First-principles data

According to r2SCAN, a vacancy of Ga in beta-Ga2O3 in C2/m (on the Ga site with 4 O neighbours at a mean 1.84 Å, net spin 1 μB at charge 0 and 2 μB at charge -1, in a metastable form at charge 0) (remark: one charge is never the lowest (negative U); may be a broken-symmetry spin state; such values missed their lab check) has a ħΩ (charge 0, 0/-1 configuration coordinate) of 30 meV, an E_rel (q = -1, from the q = 0 geometry) of 1.00 eV, a Huang–Rhys factor on the q = -1 potential energy surface, starting from the q = 0 structure of 23, a ħΩ (charge -1, 0/-1 configuration coordinate) of 36 meV and an emission linewidth at 0 K for electron capture by the 0 charge state of 0.49 eV.

At the HISS level, In on Zr's site in monoclinic ZrO2 in P21/c (net spin 1 μB at charge 0 and 0 μB at charge -1) (remark: the same atoms are lower as another defect; such values missed their lab check) shows a ħΩ (charge 0, 0/-1 configuration coordinate) of 34 meV, an E_rel (q = -1, from the q = 0 geometry) of 1.57 eV, a Huang–Rhys factor on the q = -1 potential energy surface, starting from the q = 0 structure of 38, a ħΩ (charge -1, 0/-1 configuration coordinate) of 37 meV and an emission linewidth at 0 K for electron capture by the 0 charge state of 0.63 eV.